Simulation summary

| Crystal | Space group | Case | Theory | Calculated max. energy gap near E<sub>F</sub> [eV] | Calculated electronic gap between occupied and empty levels [eV] |
|---|---|---|---|---|---|
| ordered Cd<sub>0.875</sub>Hg<sub>0.125</sub>S<sub>0.875</sub>Se<sub>0.125</sub> | Cm | neutral sulfur vacancy (site 4 of 5), 32-atom host supercell | DFT-LDA | 1.009 | 1.009 |
| NaAuS<sub>2</sub>O<sub>8</sub> | P2<sub>1</sub>/c | - | r2SCAN+D3(BJ)-ATM | 3.204 | 2.256 |